First-principles data

| Formula | Symmetry | System | Method | Result |
|---|---|---|---|---|
| BiPbNi2 | #38 | - | PBE | largest spin moment on one atom 0.000 μB |
| GaIn3N4 | #6 | - | MACE-MPA-0 (machine-learned potential) | energy of formation -0.1 eV per atom |
| Ti3C2Ge MAX phase | - | at 3 GPa | PBEsol | volume 12 Å³ per atom |
| Bi2CuAg5 | #25 | at the lattice parameters of Ag5CuSn2 | LDA | density of states within about 0.2 eV of the Fermi level 0.273 states/eV per atom |